First-principles data

Compound  Symmetry  Method  Result
RbAgRuBr6  C2  r2SCAN+rVV10  average QTAIM charge of Rb 0.86 e; average QTAIM charge of Ag 0.56 e; average QTAIM charge of Ru 1.10 e; average QTAIM charge of Br -0.42 e
RuOsSb4  #10  r2SCAN meta-GGA  average QTAIM charge of Ru -0.39 e; average QTAIM charge of Os -0.58 e; average QTAIM charge of Sb 0.24 e
C30H28S2  #2  r2SCAN+rVV10  average QTAIM charge of C -0.04 e; average QTAIM charge of H 0.03 e; average QTAIM charge of S 0.28 e
AgNb4O9(AsO4)  #63  r2SCAN meta-GGA  average QTAIM charge of Ag 0.76 e; average QTAIM charge of Nb 2.89 e; average QTAIM charge of As 2.86 e; average QTAIM charge of O -1.17 e
La3Ag2Zn2Si4  #71  r2SCAN meta-GGA  average QTAIM charge of La 1.53 e; average QTAIM charge of Ag -0.82 e; average QTAIM charge of Zn 0.01 e; average QTAIM charge of Si -0.75 e
EuZn  #221  r2SCAN meta-GGA  average QTAIM charge of Eu 1.09 e; average QTAIM charge of Zn -1.09 e
ErPd2In  Fm-3m  r2SCAN meta-GGA  average QTAIM charge of Er 1.65 e; average QTAIM charge of Pd -0.95 e; average QTAIM charge of In 0.25 e
FeRhPt2  #123  r2SCAN meta-GGA  average QTAIM charge of Fe 0.81 e; average QTAIM charge of Rh 0.18 e; average QTAIM charge of Pt -0.49 e